## α-cristobalite SiO2(101) surface with 4.9 single silanol groups/nm², reaction Ga-O-H* + Sn(NMe2)4 → Ga-O-Sn(NMe2)3* + HNMe2 (next cycle's ligand exchange; following O-H* + GaMe3 → O-GaMe2* + CH4 and then O-GaMe2* + H2O → O-GaMe(OH)* + CH4 and then O-GaMe(OH)* + H2O → O-Ga(OH)2* + CH4; the grafted Ga is bonded to one O and one OH of the surface), simulation cell of area 1.63 nm²
r2SCAN+rVV10 results
remark: the starting surface has a lower form
slab HOMO energy vs. vacuum after reaction (any gas-phase product removed): -5.42 eV
position of the reacted slab's lowest empty electronic state relative to E_vac after release of any product gas: -2.16 eV
reaction-induced change in the cell's outward surface dipole, with any gaseous byproduct removed, relative to the surface before the step: 0.85 e Å